DFT results

Calculations on tetragonal AuMg8 (I4/mmm) with r²SCAN yield a width of hyperbolic range of 0.00 eV and a mean interband ε2 from 800 to 2500 nm of 60.

With r²SCAN, we obtain for hexagonal BaIr (P63/mmc) a width of hyperbolic range of 1.49 eV and a mean interband ε2 from 800 to 2500 nm of 7.7.

Calculations on tetragonal NiRh3 (I4/mmm) with r²SCAN yield a width of hyperbolic range of 0.00 eV and a mean interband ε2 from 800 to 2500 nm of 90.

With r²SCAN, we obtain for tetragonal ordered ZnGa0.5Al4.5 (P4/mmm) a width of hyperbolic range of 0.00 eV and a mean interband ε2 from 800 to 2500 nm of 55.

With r²SCAN, we obtain for VRuPd (Cmc21) a width of hyperbolic range of 0.00 eV and a mean interband ε2 from 800 to 2500 nm of 60.

Calculations on Ta6NbPt (Amm2) with r²SCAN yield a width of hyperbolic range of 0.00 eV and a mean interband ε2 from 800 to 2500 nm of 69.

With r²SCAN, we obtain for Ba2Mg3Zn4 (Cmce) a width of hyperbolic range of 0.00 eV and a mean interband ε2 from 800 to 2500 nm of 53.

Calculations on tetragonal Ga2ScSr (P4/mmm) with r²SCAN yield a width of hyperbolic range of 0.00 eV and a mean interband ε2 from 800 to 2500 nm of 19.

Calculations on tetragonal Ba2CaIn3Sn4 (P-4m2) with r²SCAN yield a width of hyperbolic range of 0.00 eV and a mean interband ε2 from 800 to 2500 nm of 26.

With r²SCAN, we obtain for tetragonal LaSnTl2 (P4/mmm) a width of hyperbolic range of 0.00 eV and a mean interband ε2 from 800 to 2500 nm of 46.

Calculations on orthorhombic Hf3SnZr2 (Cmmm) with r²SCAN yield a width of hyperbolic range of 0.00 eV and a mean interband ε2 from 800 to 2500 nm of 49.

With r²SCAN, we obtain for monoclinic CuPtY2 (P21/m) a width of hyperbolic range of 0.00 eV and a mean interband ε2 from 800 to 2500 nm of 39.